formula; space group; functional; single-crystal elastic constant C33 [GPa]; single-crystal elastic constant C44 [GPa]; Poisson's ratio (Voigt–Reuss–Hill average)
MoSTe; P63mc; PBE+D3(BJ); 79.38; 27.53; 0.195